Calculated properties

| crystal | system | functional | remark | result |
|---|---|---|---|---|
| bare Ru(0001) | intact adsorbed Zr(NMe2)4, coverage 0.99 per nm² | r2SCAN on r2SCAN+rVV10 geometries | - | Φ_(surface+adsorbate) 3.21 eV |
| bare W(110) | surface W atom (bonded to 10 W, and to Cl of the adsorbate; level with the adsorbate-free surface's top heavy atom; one of 3 alike) beside adsorbed atomic Cl, coverage 0.88 per nm² | r2SCAN ΔSCF on r2SCAN+rVV10 geometries | its lab check passed, but had no case like this | W 4f7/2 XPS peak position on a Fermi-referenced binding-energy scale calibrated with one measured line 31.25 eV; binding energy offset of the tungsten 4f7/2 photoemission peak from the substrate's own peak -0.14 eV; W 4f7/2 BE shift from the substrate line (initial-state part only) 0.08 eV; W 4f7/2 core-level shift from the substrate line (final-state part only) -0.22 eV |
| CH₃N(ads) → CH₂N(ads) + H(ads) on TiSi(210) (Si termination, b < c < a setting) | - | harmonic transition-state theory on optB88-vdW//rev-vdW-DF2 | the same calculation in rev-vdW-DF2 missed its lab check on barriers | log10(k1/s⁻¹), forward step, T = 200 °C 5.0; log10(k1/s⁻¹), forward step, T = 300 °C 6.3; log10(k1/s⁻¹), forward step, T = 400 °C 7.2; log10 kb (s⁻¹ per site, unit coverages) at 300 °C 10.7 |
| hexagonal La₂O₃ | hydrogen interstitial adjacent to nitrogen at the oxygen position, lowest formation energy configuration for each q | r2SCAN meta-GGA | the pair may not be bound; not checked against measurements | relaxation volume for q = -2, EF at the VBM 7.2 Å3; relaxation volume ΔV_rel of the -2 charge state, Fermi energy at the conduction band edge 6.6 Å3; rate of change of the formation energy with equibiaxial tensile strain in (001), charge -2, Fermi level at the top of the valence band -158 meV/%; ∂E_form/∂ε for [100] uniaxial loading with free lateral relaxation, tensile strain positive, charge -2, Fermi energy at the VBM -30 meV/% |
| CH₃CH₂CHC(ads) → CH₃CHCHC(ads) + H(ads) on Si-terminated CoSi₂(111) | - | optB88-vdW//rev-vdW-DF2 | the same calculation in rev-vdW-DF2 missed its lab check | energy barrier for the surface reaction from the adsorbed initial state 1.01 eV |
| bare Si(001) slab with the (2×1) reconstruction | band of the Si-H stretch of SiH bonded to two Cl and Ge (one mode per cell) at the reacting site after the step SiH2Cl2(g) → SiHCl2* + H* (at neighbouring atoms of two dimers in one row (bare Ge and bare Ge)), in-plane cell area of 2.4 nm² | DFT (PBEsol) | not checked against measurements; the product may have lower forms | IR intensity per cell with the field normal to the surface 8.7 km/mol |
| amorphous 2:2:1 indium-gallium-zinc oxide | In atom (bonded to 6 O at 2.11 to 2.54 Å), no defects, quench #3 | r2SCAN with semicore states | such values missed their lab check, which had only other elements; a learned potential made the glass | QCC C_Q for In-115 -123 MHz |
| gas-phase dissociative ionization e⁻ + GeEtCl2 → GeCl2⁺ + C2H5 + 2 e⁻ | - | CCSD(T)//ωB97X-D3(BJ) | not checked against measurements | 0 K thermochemical limit for the reaction 11.34 eV |